hydroxyl-covered monoclinic ZrO₂(1̄11) with a bridging OH density of 4.5 × 10¹⁴ cm⁻², C atom (bonded to H, 2 C and Mg; one of 5 alike) of intact adsorbed MgCp2, surface concentration Γ = 0.75 nm⁻²
functional: HSE06 ΔSCF on r²SCAN+rVV10 geometries
remark: its lab check passed, but had no case like this; partly dissociated, with a bond stretched by over 18%; a bond of the surface opens
C 1s BE (vs. E_vac of the adsorbate-free surface, one-point calibration to experiment): 288.15 eV

α-cristobalite SiO₂(101) slab with single (Q3) silanols at a coverage of 4.9 nm⁻², C atom (in C3H9O4Si; bonded to 3 H and O) of the adsorbed product of the step O-SiHMe(OEt)* + O3 → O-SiH(OEt)(OOOMe)* (earlier: SiHMe(OEt)2 binds at O-H and loses OEt as EtOH), surface concentration Γ = 0.61 nm⁻²
functional: PBEsol ΔSCF on r²SCAN+rVV10 geometries
remark: its lab check passed, but had no case like this; the product may have lower forms
C 1s BE (vs. E_vac of the adsorbate-free surface, one-point calibration to experiment): 291.81 eV

bare β-Si3N4(0001), C atom (bonded to H and 2 O, and to N of the surface) of intact adsorbed HCOOH, coverage 0.67 per nm²
functional: HSE06 ΔSCF on r²SCAN+rVV10 geometries
remark: its lab check passed, but had no case like this; the surface is metastable, as it has a lower form; at best metastable, as a reacted form is lower
C 1s BE (vs. E_vac of the adsorbate-free surface, one-point calibration to experiment): 294.71 eV

Si(100)-(2×1) with the dangling bond of every dimer atom saturated by one Cl, C atom (bonded to 3 H and Al; one of 2 alike) of intact adsorbed AlHMe2, surface concentration Γ = 0.85 nm⁻²
functional: PBEsol ΔSCF on r²SCAN+rVV10 geometries
remark: its lab check passed, but had no case like this; at best metastable, as a reacted form is lower
C 1s BE (vs. E_vac of the adsorbate-free surface, one-point calibration to experiment): 288.18 eV

pristine (001) facet of m-HfO₂, C atom (in C3H9Si; bonded to 3 H and Si; C-Si 1.88 Å) of reacted SiHMe3 (split into C3H9Si (on Hf and O) and H (on Hf)), surface concentration Γ = 0.95 nm⁻²
functional: PBEsol ΔSCF on r²SCAN+rVV10 geometries
remark: its lab check passed, but had no case like this; the surface is metastable, as it has a lower form; other products may be lower
C 1s BE (vs. E_vac of the adsorbate-free surface, one-point calibration to experiment): 289.94 eV

clean Ge(100)-p(2×2) surface with asymmetric dimers, C atom (bonded to H, O and 2 C) of intact adsorbed AlMe2(OiPr), surface concentration Γ = 0.78 nm⁻²
functional: r²SCAN ΔSCF on r²SCAN+rVV10 geometries
remark: its lab check passed, but had no case like this
C 1s BE (vs. E_vac of the adsorbate-free surface, one-point calibration to experiment): 291.26 eV

non-crystalline InGaZnO₄ carrying 6.9 OH per nm² of surface, C atom (in C4H11O3Si; bonded to 3 H and C; one of 2 alike) of the adsorbed product of the step O-Si(OEt)3* + H2O → O-Si(OH)(OEt)2* + EtOH (earlier: Si(OEt)4 binds at O-H and loses OEt as EtOH), surface concentration Γ = 0.86 nm⁻²
functional: r²SCAN ΔSCF on r²SCAN+rVV10 geometries
remark: its lab check passed, but had no case like this; one small patch, and a learned potential made the glass; the surface is metastable, as it has a lower form; the product may have lower forms
C 1s BE (vs. E_vac of the adsorbate-free surface, one-point calibration to experiment): 289.15 eV

Ru(0001), with a full layer of H in fcc hollows, C atom (bonded to 3 H and N; one of 6 alike) of intact adsorbed Al(NMe2)3, coverage 0.99 per nm²
functional: PBEsol ΔSCF on r²SCAN+rVV10 geometries
remark: its lab check passed, but had no case like this; a bond of the surface opens
EB(C 1s) (EF = 0, calibrated to one experimental line): 284.95 eV

bare α-Al2O3(0001), C atom (bonded to 3 H and N; C-N 1.49 Å; one of 2 alike) of intact adsorbed Ta(NMe2)5, coverage 0.73 per nm²
functional: r²SCAN ΔSCF on r²SCAN+rVV10 geometries
remark: its lab check passed, but had no case like this; partly dissociated, with a bond stretched by over 18%; at best metastable, as a reacted form is lower
C 1s BE (vs. E_vac of the adsorbate-free surface, one-point calibration to experiment): 290.37 eV

Si₀.₅Ge₀.₅(100) with OH and H coadsorbed at the Si and Ge sites, respectively, of every dimer, on alternate sides of the row, C atom (in C11H24N3Zr; bonded to H, 2 C and Zr; one of 5 alike) of reacted ZrCp(NMe2)3 (turned into C11H24N3Zr (with H from the slab, on O)), surface concentration Γ = 0.82 nm⁻²
functional: PBEsol ΔSCF on r²SCAN+rVV10 geometries
remark: its lab check passed, but had no case like this; one random arrangement of the alloy; other products may be lower
C 1s BE (vs. E_vac of the adsorbate-free surface, one-point calibration to experiment): 289.33 eV

bixbyite (Ia-3) In₂O₃ with a hydroxylated (111) face carrying bridging OH at an areal density of 3.4 nm⁻², C atom (in C12H33HfN4; bonded to 2 H, N and C; C-N 1.49 Å, C-C 1.52 Å; one of 2 alike) of reacted Hf(NEtMe)4 (turned into C12H33HfN4 (with H from the slab, on O)), surface concentration Γ = 0.56 nm⁻²
functional: HSE06 ΔSCF on r²SCAN+rVV10 geometries
remark: its lab check passed, but had no case like this; other products may be lower
C 1s BE (vs. E_vac of the adsorbate-free surface, one-point calibration to experiment): 290.44 eV

hydroxylated wurtzite ZnO(0001), with 5.6 bridging OH per nm², C atom (in C2H5; bonded to 3 H and C) of reacted AlEt3 (split into C4H10Al (on O) and C2H5 (on Zn)), coverage 0.92 per nm²
functional: PBEsol ΔSCF on r²SCAN+rVV10 geometries
remark: its lab check passed, but had no case like this; the slab has an unscreened polarization field; the slab's own field lowers the top's lines by roughly 0.2 eV against the substrate's; other products may be lower
C 1s BE (vs. E_vac of the adsorbate-free surface, one-point calibration to experiment): 287.66 eV